Simulation summary

monoclinic Cu11 Mn13 O32 in C2/m was studied in r2SCAN+U, where its magnetisation equals 0.77 T.